Simulation summary

Within r²SCAN, Mg$_6$GeN$_2$Se in Fm$\bar{3}$m, No. 225 is found to have a ΔE$_f$ of -0.82 eV/atom.
The (10-12) surface of Y2ZrBeB5 in P-6m2 was studied in r²SCAN, where its specific surface energy equals 1.83 J m-2.
LiFe$_2$CrRh$_2$O$_8$(100) in P4$_3$2$_1$2, No. 96 was studied in r2SCAN+U, where its specific surface energy equals 1.60 J m-2.
Within r²SCAN, Pr2ZnSn4 in Pnma is found to have a ρ of 7.32 g/cc, an energy above the convex hull of competing phases of 12 meV/atom and a DOS(E$_F$) of 0.34 per eV per atom.
InTaS$_3$ in Pnma, No. 62 was studied in r2SCAN+rVV10, where its ΔE$_f$ equals -0.91 eV/atom.
Mo3O7F2 in Amm2 was studied in r2SCAN, from the optical spectrum, where its Drude plasma frequency equals 3.61 eV.
Within r²SCAN, SrAu4Zn in P-6m2 is found to have a charge-current spin polarization P$_j$ (majority spin positive) of 0.00 %, a minimum plasma frequency over all directions of 5.00 eV, a free-carrier plasma frequency along the direction where it is highest of 7.60 eV, an electron mean free path–resistivity product λρ_0 of 13.6 10⁻¹⁶ Ω m², a best-axis resistivity scaling figure of merit ρ$_0$ × λ of 8.7 10⁻¹⁶ Ω m² and a worst-axis ρλ product of 18.7 10⁻¹⁶ Ω m².
Within the Boltzmann equation for a metal (r2SCAN, scaled by Ziman's formula, with PBEsol's spin-orbit correction), ScGeTe in P4/nmm (spin-orbit: if heavy) is found to have a phonon contribution to the resistivity at 77 K from Ziman's formula with the r2SCAN functional and any spin-orbit coupling (SOC) correction of 6.19 uOhm cm.
Within strained cells' stresses (r2SCAN), HgCdAs$_2$P$_2$ in P4$_1$, No. 76 (temperature: 600, bands: hse06, carriers: electrons, doping: 19) is found to have a longitudinal modulus used as AMSET input of 89 GPa.
dinickel boride(101) in I4/mcm, No. 140 (NM calculation) was studied in r²SCAN, where its specific surface energy equals 2.51 J m-2.
BiIn2S4 in P4/nnc was studied in r²SCAN, where its atomic volume equals 28.3 Å³ per atom.
Within r2SCAN+rVV10, IrPt$_3$Cu$_2$Au$_2$As in Amm2, No. 38 is found to have a compression modulus of 208 GPa.
Within HSE06, hafnium tungstate in P$\bar{3}$m1, No. 164 is found to have an atomic volume of 17.5 Å³ per atom.
Mn3O4 in I41/amd (double counting: following, bands: pbesol, kelvin: 600, wavelength: 633) was studied in PBEsol+DMFT at 600 K with no U on the anions, paramagnetic, at long wavelengths, where its DMFT refractive index n in the long-wavelength limit equals 2.18. When Mn3O4 (I41/amd) is measured, the refractive index is 2.46.
Ta$_3$Zn$_2$GaC in Fd$\bar{3}$m, No. 227 was studied in r²SCAN, where its compression modulus equals 195 GPa.
Within r2SCAN+rVV10, SnF$_3$ in R$\bar{3}$c, No. 167 is found to have a plasma frequency ω$_p$ along a of 3.56 eV, a plasma frequency for light polarized along b of 3.56 eV, an unscreened plasma frequency along c of 3.56 eV and a free-carrier plasma frequency along the direction where it is highest of 3.56 eV.